Computed values

An O atom (neighbours Ga at 1.85 Å (which has 4 O), Zn at 1.91 Å (3 O), Ga at 1.92 Å (3 O); 3.11 Å from the defect) at an O vacancy holding two H (charge +1; as H2; the missing O was bonded to 1 Ga and 2 Zn; nearest metals Ga at 1.8 Å, Zn at 2.6 Å, Zn at 2.8 Å, In at 3.1 Å and Ga at 3.7 Å) in reduced-density amorphous InGaZnO4 (ρ = 4.75 g cm⁻³) was studied in r2SCAN (remark: not checked against measurements; a learned potential made the glass; the structure isn't a minimum in HSE06; this form is never the stable one in HSE06), where its isotropic ¹⁷O hyperfine constant a_iso equals -101 MHz, its oxygen-17 principal hyperfine parameter A of smallest magnitude equals -87.0 MHz, its ¹⁷O hyperfine tensor eigenvalue of second-largest magnitude equals -88.0 MHz and its largest-magnitude ¹⁷O A-tensor principal component equals -128 MHz. A surface Ir atom (bonded to 9 Ir, and to N of the adsorbate; 0.1 Å above the adsorbate-free surface's top heavy atom) beside intact adsorbed NH3 on pristine iridium (111) substrate (surface concentration Γ = 0.98 nm⁻²) was studied in r²SCAN+rVV10, where its lower end of the Ir–Ir bond-length range equals 2.72 Å, its Ir-Ir bond length (max) equals 2.74 Å and its Ir–N bond length to the adsorbate equals 2.14 Å. SiH3Cl adsorbed on Si(110), with one H on each top Si atom (1.25 nm² cell) was studied in transition-state theory on ωB97M-V//r²SCAN+rVV10 (remark: not checked against measurements), where its decadic logarithm of the molecular desorption rate constant in s⁻¹ at 150 °C equals 12.9. Within ωB97M-V/SMD//B3LYP-D4, the intermediate in the aqueous cleavage of the Si-C bond of Si(OH)2F-CH2SiH3 (a cluster model of SiC or SiCO) by OH⁻ (3 further explicit waters, etchant at 1 mol/L, associative path; at this point: adduct) is found to have a bond order (Wiberg) of the Si–C linkage to the departing fragment of 0.72, a q_IAO(central Si) of 1.82 e and a leaving C atom charge (IAO) of -1.12 e. Within r²SCAN-D4//ωB97X-D3(BJ), the CHBr⁺ + Cl + 2e⁻ channel in electron ionization of gaseous CHClBr (remark: not checked against measurements) is found to have a thermochemical onset at 0 K of 12.73 eV. a nitrogen vacancy point defect sitting on the 180° wall between polar domains, wall plane (21-30), in AlN with the wurtzite (B4) structure (IDB* wall with one kink per 2.5 unit cells, moving by kink propagation, q = +3, wall area per defect 82 Å²) was studied in HSE06 on r²SCAN+rVV10 geometries (remark: not checked against measurements), where its pristine-wall migration barrier for the same area of wall equals 1.011 eV. Within transition-state theory on rev-vdW-DF2//r²SCAN+rVV10 (no better than guessing on published processes), the initial uptake of methoxo(methyl)bis(methylcyclopentadienyl)hafnium after the inhibitor pyridine (100 Pa; a layer with a one-molecule gap in each cell wherever it stays) on clean (111) surface of copper in comparison with amorphous HfO2 bearing 6.7 OH per square nanometer (precursor partial pressure 10 Pa) (remark: this method missed its lab check on sticking probabilities; first steps on ideal surfaces, not a film's selectivity; one patch of a glass that a learned potential made; the limits are for a further step that takes 1 s or no time; this approach missed its lab check on selectivity; uptake on Cu(111) may be too low; uptake on HfO2 may be too low) is found to have a lower bound on log10 of the ratio of uptake rates, Cu(111) to HfO2, at 150 °C of -7.8, a lower bound on log10 of the ratio of uptake rates, Cu(111) to HfO2, at 250 °C of -6.5, a lower bound on log10 of the ratio of uptake rates, Cu(111) to HfO2, at 350 °C of -5.3, an upper end of the range of log10(rate on Cu(111) / rate on HfO2) for uptake at 150 °C of 0.4, an upper end of the range of log10(rate on Cu(111) / rate on HfO2) for uptake at 250 °C of 0.2 and an upper end of the range of log10(rate on Cu(111) / rate on HfO2) for uptake at 350 °C of 0.3. amorphous In-Hf-Zn-O (In:Hf:Zn = 3:1:2) was studied in DD-PBE0 (remark: a learned potential made the glass; not checked against measurements), where its high-frequency dielectric constant equals 3.99. An In atom (bonded to 6 O at 2.05 to 2.39 Å) in amorphous In-Ga-Zn oxide (In:Ga:Zn = 3:1:2) (defect-free, quenched sample 3) was studied in r2SCAN (remark: such values missed their lab check, which had only other elements; a learned potential made the glass), where its nuclear quadrupole interaction constant C_Q(¹¹⁵In) equals -279 MHz and its EFG asymmetry parameter η equals 0.37. Within B2GP-PLYP-D3(BJ)//ωB97X-D3(BJ), the gas-phase dissociative electron attachment e⁻ + SeO2F2 → SeO2F + F⁻ (remark: not checked against measurements) is found to have a thermochemical onset at 0 K of -0.04 eV. Within ωB97M-V/SMD//B3LYP-D4 with no outer waters, the aqueous conversion of [Hf(C2O4)(OH)2(H2O)3] (pentagonal bipyramidal, singlet, ligand bound by 2 carboxyl O) to [Hf(C2O4)(OH)2(H2O)2] (octahedral, singlet, ligand bound by 2 carboxyl O) (balanced by liquid water; ligand, in any protonation state: oxalate) (remark: not checked against measurements) is found to have a ΔG° at 25 °C of -0.4 kJ/mol. A C atom (bonded to 2 H, C and S) of intact adsorbed HexSH on bare Ru(0001) (coverage 0.99 per nm²) was studied in RPBE ΔSCF on r²SCAN+rVV10 geometries (remark: its lab check passed, but had no case like this; at best metastable, as a reacted form is lower), where its C 1s binding energy (referenced to the Fermi level, calibrated to one measured line) equals 284.92 eV. Within BEEF-vdW on rescaled rev-vdW-DF2 geometries, one arsenic atom replacing aluminum in the outermost plane of the aluminum-terminated (110) face of gamma-TiAl (indices in the basis of the four-atom cell's lattice vectors) (remark: the same calculation in rev-vdW-DF2 missed its lab check on pure metals) is found to have a substitution energy of As for Al (As referenced to gas-phase AsH3 minus 3/2 H2, Al to solid Al) of -1.82 eV and a segregation energy relative to the equivalent site 5.5 Å below the surface (negative if this site is favored) of -0.98 eV. Tetrakis(dimethylamido)molybdenum adsorbed on a full inhibitor layer of acetylacetone (enol) (bound by Hacac → C5H7O2* + ½ H2; 3.4 per nm²), less one molecule per cell, on clean TiN(100) (1.78 nm² slab cell, gas phase at 10 Pa) was studied in transition-state theory on rev-vdW-DF2//r²SCAN+rVV10 (remark: not checked against measurements; with estimated vibrations), where its log10 of the equilibrium fractional coverage by the intact molecule at 250 °C, ignoring reactions equals -11.2. The (Si_Hf + Ca_Hf) complex in monoclinic HfO2 (space group P2_1/c) (charge state -2, C1 symmetry) was studied in RPBE at r²SCAN's lattice (remark: the structure may be metastable in r2SCAN), where its ⟨d(Si–O)⟩ over 3 O neighbors of the defect Si equals 1.662 Å. Within PBEsol on r²SCAN+rVV10 geometries, the MoN/o-ZrO2/MoN stack in short circuit ((001)-oriented Pca2_1 film, N-terminated (0001) electrodes) (monodomain ferroelectric 8 cation layers thick, NiAs-phase MoN strained to be commensurate with it, sharp interfaces, zero of polarization at cubic fluorite) (remark: the same calculation in r2SCAN+rVV10 missed its lab check; the electrode is strained by up to 7.6%; an electrode reconstructed; includes any change in the interface's bonding) is found to have an electron barrier with polarization pointing away from the electrode minus that with it pointing toward the electrode of -1.35 eV. LaMgRh (space group Pnma) (r²SCAN geometry, b < a < c setting) was studied in LAK + Boltzmann transport with a constant mean free path (remark: not checked against measurements), where its Δρ⊥/ρ0 (orbital, averaged over three axes, Bλ = 100 T·nm) equals 3.8 %, its Δρ⊥/ρ0 (orbital, averaged over three axes, Bλ = 1000 T·nm) equals 59 %, its longitudinal orbital MR (three-axis average, field × mean free path = 100 T nm) equals 1.6 % and its longitudinal orbital MR (three-axis average, field × mean free path = 1000 T nm) equals 25 %. Within optB88-vdW//rev-vdW-DF2, Ti(CH2)(CH3)Cp2 adsorbed on Al-terminated Al3Ti(110) (remark: the same calculation in rev-vdW-DF2 missed its lab check) is found to have a formation energy referenced to solid Ti and gas-phase CH4 and H2 of 10.49 eV. Within HSE06, YNi4B (space group P6/mmm) (remark: not checked against measurements; this method has a lower state, which isn't used) is found to have a ballistic conductance per unit area across the (0001) plane of 0.600 ×10¹⁵ S/m², a ballistic conductance per unit area across the (10-10) plane of 0.292 ×10¹⁵ S/m², a ballistic conductance per unit area across the (11-20) plane of 0.297 ×10¹⁵ S/m², a ballistic conductance per unit area across the (10-11) plane of 0.438 ×10¹⁵ S/m² and a direction-averaged specific Sharvin conductance of 0.433 ×10¹⁵ S/m². Within HSE06, Pd on Si's site in α-quartz SiO2 (space group P3221) is found to have a most positive stable charge of 1 e. The reaction NH2* + toluidine → C7H8N* + NH3 (toluidine = p-toluidine) on non-crystalline Si3N4 with 4.3 surface NH2 and 4.3 surface NH per square nanometer (1.16 nm² surface unit cell) was studied in rev-vdW-DF2//r²SCAN+rVV10 (remark: not checked against measurements; its edge-sharing tetrahedra may be unusually reactive; one patch of a glass that a learned potential made; the slab has a lower form), where its reaction energy before product desorption, relative to the separated reactants equals -0.73 eV, its ΔEr for non-interacting reactants going to non-interacting products equals -0.25 eV and its byproduct desorption energy, E_des equals 0.48 eV. V_Ge in diamond-cubic Ge (space group Fd-3m) (at the measured lattice, charge -1, spin 1/2, about Cs symmetry, nucleus: Ge with 4 Ge at 2.45 to 2.49 Å, 2.49 Å from the atom with the most spin, mean of 2 alike) was studied in PBEsol on HSE06 geometries (remark: probably depends on the cell's size; sensitive to the k-mesh; rough, as it's sensitive to the k-mesh; the isotropic part lacks core polarization), where its a_iso(⁷³Ge) equals -7.40 MHz and its ⁷³Ge anisotropic hf coupling A_aniso (A∥ = A_iso + 2A_aniso) equals -1.69 MHz. Within LAK ΔSCF on r²SCAN geometries, an In atom (neighbours O at 2.03, 2.11, 2.18, 2.22 and 2.31 Å; nearest metal In at 3.00 Å; 2.0 Å from the defect) at an O vacancy (charge +2; the missing O was bonded to 2 In and 2 Zn; nearest metals In at 2.0 Å, Zn at 2.4 Å, In at 2.5 Å, Zn at 3.2 Å and Zn at 3.3 Å) in amorphous In-Ga-Zn-O (In:Ga:Zn = 1:1:2) (remark: not checked against measurements; a learned potential made the glass; includes a lasting rearrangement of the glass; without the cell's charged background, about 0.2 eV higher per unit of positive charge) is found to have an In 3d core-level shift (CLS) from the mean In binding energy in the pristine film of 0.40 eV. Within rev-vdW-DF2//r²SCAN+rVV10, the reaction AsH3(g) → AsH2* + H* (dissociative adsorption; AsH2 goes to the Si atom and H to the Ge atom) at two neighbouring rebonded atoms at a step's foot (bare Si and bare Ge) on stepped silicon (001)-(2×1) surface, rebonded SB edge structure, all other surface sites capped by H (surface cell area 4.73 nm²) (remark: r2SCAN+rVV10 missed its lab check on barriers) is found to have an Ea from the adsorbed state of 0.08 eV, an apparent barrier referenced to separated reactants of -0.87 eV and a backward reaction barrier of 1.44 eV. Within r²SCAN+rVV10, a single Cu adatom on the Mo(110) surface whose outermost layer is one-quarter Bi (remark: the added element's arrangement is assumed) is found to have an energy change on exchange with a surface atom of -0.835 eV. Within r²SCAN + Boltzmann transport with electron-phonon scattering, LaNiC2 (space group Amm2) (axes a < b < c) (remark: this method missed its lab check on Hall coefficients for a constant mean free path; so anisotropic that a polycrystal's value can lie far from the mean; the phonons aren't converged) is found to have an ordinary Hall coefficient R0 at 295 K in a weak field parallel to a (negative for electron-like carriers) of 11.6 ×10⁻¹⁰ m³/C, a normal Hall coefficient at 295 K (low field along b, negative for n-type conduction) of -0.760 ×10⁻¹⁰ m³/C, an initial slope dρ_H/dB of the ordinary Hall resistivity at 295 K for B ∥ c (negative if electron-like) of -0.240 ×10⁻¹⁰ m³/C, an ordinary RH at 295 K (low-field limit, directional average, negative if electron-like) of 3.53 ×10⁻¹⁰ m³/C and a 295 K Hall mobility calculated from directional means (phonon scattering only) of 3.9 cm²/(V s). Within ωB97X-D3(BJ), the gas-phase reaction Si(CH3)3(N(CH3)2) + SiCl(OSiH3)3 → SiCl(CH3)3 + Si(OSiH3)3(N(CH3)2) (second reactant: a molecular model of a chloride; surface modeled: silica) is found to have an entropy change from separated reactants to the transition state on the singlet potential energy surface at 298 K and 1 bar of -273.4 J/(mol K) and a ΔZPVE from the separated reactants to the singlet TS of 18.4 kJ/mol. rutile TiO2 with 1 Ti replaced by Zr in a supercell of 8 formula units (0% biaxially strained (110) layer, C2/m symmetry, axes in the ideal rutile setting, a ≤ b) was studied in LDA (remark: the same calculation in r2SCAN+rVV10 missed its lab check; for one orientation of the dopants; r2SCAN+rVV10 missed a lab check of how strain shifts anatase's soft mode; undoped rutile TiO2 comes out much too soft), where its wavenumber of the soft transverse optical phonon polarised along a equals 51 cm^-1, its soft-mode frequency ωs in the b direction equals 51 cm^-1, its ω_soft (E ∥ c) equals 86 cm^-1, its soft-mode share of the a-axis lattice permittivity equals 0.30, its relative contribution of the soft mode to the lattice dielectric constant along b equals 0.30 and its c-axis soft-mode contribution normalized to the c-axis ionic dielectric constant equals 0.51. Within rev-vdW-DF2, the vaporization of solid Rh4F20 to Rh4F20(g) (molecular crystal, sp. gr. P21/c, Z(primitive) = 2) (remark: this method missed its lab check on differences between like compounds; a free molecule has an imaginary mode; a free molecule's electronic state is unsure; this functional's sublimation energies depend on the pseudopotentials) is found to have a magnitude of the static lattice energy (vibrations neglected) of 115.0 kJ/mol, an enthalpy of sublimation at 298 K of 110.4 kJ/mol, a static sublimation energy without molecular relaxation of 116.4 kJ/mol and an intramolecular energy change on going from the crystal conformation to the relaxed gas-phase conformation of -1.4 kJ/mol. Within r²SCAN-D4//ωB97X-D3(BJ), the gas-phase ion-pair formation e⁻ + ScH(vinyl)2 → ScH(vinyl)⁺ + C2H3⁻ + e⁻ (remark: not checked against measurements) is found to have a thermochemical onset at 0 K of 8.95 eV. Within r2SCAN, P21/c Hf0.5Zr0.5O2 with 6.25% of the cations replaced by Ge (epitaxially strained to the (001) plane of the polar phase at 0% biaxial strain, in its own lowest-energy orientation, single Hf15Zr15Ge2O64 SQS) (remark: not checked against measurements) is found to have a ΔE relative to the polar Pca2_1 film of -23.7 meV per formula unit. Within DD-PBE0, hydrogen interstitial defect in amorphous In-Ga-Zn oxide of metal composition In:Ga:Zn = 2:1:1 (number of atoms: 171, sample index: 6, Fermi level: CBM, reference: ½H2) (remark: a learned potential made the glass; the activation energy is too high, to judge by measurements) is found to have a formation plus migration energy for long-range diffusion, from the lowest-energy site, charge state +1 of 0.46 eV.